Calculated properties

## triclinic NiTiSi2O7 (P1)
r2SCAN+U results
shear elastic modulus: 84 GPa
Young modulus: 215 GPa

## hexagonal Dy3BeZrS7 (P63)
r2SCAN+rVV10 results
shear elastic modulus: 40 GPa
Young modulus: 90 GPa

## orthorhombic Hf4CN3 (Cmmm)
r²SCAN results
shear elastic modulus: 184 GPa
Young modulus: 451 GPa

## tetragonal MgHgSi2As4 (I-4)
r²SCAN results
shear elastic modulus: 34 GPa
Young modulus: 86 GPa